[r2SCAN+rVV10 shifted to the HSE06 gap] PdRb2Br4Cl2 (No. 139): long-wavelength refractive index = 2.25, ε_∞ = 5.05, index of refraction at 589 nm = 2.89, long-wavelength refractive-index anisotropy = 0.230, 589 nm birefringence = 0.708, energy at which direct absorption first reaches 1 per micrometre = 2.04 eV
[r²SCAN] Mg2LaH7 (No. 92): energy separation between the two highest valence bands = 0.00 eV
[r²SCAN] Ba2CaPt7Al2 (R-3m): PDOS(E_F) of barium 5d orbitals per eV per atom of Ba = 0.28, PDOS(E_F) of calcium 3d orbitals per eV per atom of Ca = 0.12, PDOS(E_F) of platinum 5d orbitals per eV per atom of Pt = 0.24, PDOS(E_F) of aluminum 3p orbitals per eV per atom of Al = 0.30
[r²SCAN] Zr2VZn (P4/mmm): bare Drude plasma energy = 2.27 eV, lowest bare plasma energy over all polarisations = 2.05 eV, position of the lowest plasmon resonance = 15.96 eV, percentage of solar radiation absorbed by an opaque slab = 47 %, fraction of daylight transmitted by a 10-nm-thick film = 24 %, spectral width of the hyperbolic regime = 0.00 eV